Calculated properties

| compound | space group | system | method | E_vac − E_F [eV] |
|---|---|---|---|---|
| orthorhombic NiPt2Si6 | Immm, no. 71 | (010) surface plane, spin-paired calculation | r²SCAN | 4.67 |